Calculated properties

| formula | symmetry | theory | intrinsic S at 900 K [μV/K] |
|---|---|---|---|
| HfSnS3 | #62 | HSE06 with spin–orbit coupling | -181 |